| Crystal | Case | Method | Remark | ΔE_ads for the molecularly adsorbed state (negative = stable) [eV] |
|---|---|---|---|---|
| amorphous Si3N4 with 4.3 NH2 and 4.3 NH per nm² | (dimethylamino)dimethyl(octyl)silane adsorbed, 2.33 nm² cell | HSE06-D3(BJ)//r2SCAN+rVV10 | not checked against measurements; one patch of a glass that a learned potential made; the slab has a lower form | -1.24 |
| TiN(100) (clean surface) | tricarbonyl(trimethylenemethane)ruthenium adsorbed on a full inhibitor layer of butanal (bound by butanal → C4H7O* + ½ H2; 5.6 per nm²), 1.78 nm² periodic slab model | rev-vdW-DF2//r2SCAN+rVV10 | not checked against measurements; its electronic state is in doubt | -0.39 |
| bare Pt(111) | tricarbonyl(trimethylenemethane)ruthenium adsorbed on a full inhibitor layer of acetylacetone (enol) (bound by Hacac → C5H7O2* + ½ H2; 2.4 per nm²), 1.67 nm² cell | optB88-vdW//r2SCAN+rVV10 | not checked against measurements | -0.80 |
| bare Cu(110) slab | tetrakis(dimethylamido)hafnium adsorbed on a full inhibitor layer of butanethiol (bound by BuSH → C4H9S* + ½ H2; 5.6 per nm²), less one molecule per cell,, 1.08 nm² periodic slab model | optB88-vdW//r2SCAN+rVV10 | not checked against measurements | -1.03 |
| amorphous Al2O3 with 7.2 OH/nm² | MoO2Cl2 adsorbed on a full inhibitor layer of 1-octanethiol (bound by OctSH + OH* → C8H17S* + H2O; 4.5 per nm²), 1.11 nm² periodic slab model | HSE06-D3(BJ)//r2SCAN+rVV10 | not checked against measurements; one patch of a glass that a learned potential made; the slab has a lower form | -0.45 |
| amorphous SiO2 with 4.1 OH/nm² | H2 adsorbed on a full inhibitor layer of (dimethylamino)trimethylsilane (bound by SiMe3(NMe2) + H* → SiC3H9* + C2H7N; 2.8 per nm²), 1.45 nm² periodic slab model | ωB97M-V//r2SCAN+rVV10 | r2SCAN+rVV10 missed its lab check on layers' densities and losses; one patch of a glass that a learned potential made; the slab has a lower form | -0.04 |
| disordered RuO2 layer on Ru(0001), with 3.8 OH per nm² (a model of ruthenium's native oxide) | MoOCl4 adsorbed, 1.57 nm² periodic slab model | RPBE//r2SCAN+rVV10 | not checked against measurements; includes a rearrangement of the surface; its electronic state is in doubt; one patch of a glass that a learned potential made | 0.35 |
| native oxide of tungsten, modeled as amorphous WO3 with 4.1 OH per nm² | H2 adsorbed on a full inhibitor layer of (dimethylamino)trimethylsilane (bound by SiMe3(NMe2) + H* → SiC3H9* + C2H7N; 2.7 per nm²), 1.46 nm² periodic slab model | r2SCAN+rVV10 | this method missed its lab check on layers' densities and losses; one patch of a glass that a learned potential made | -0.07 |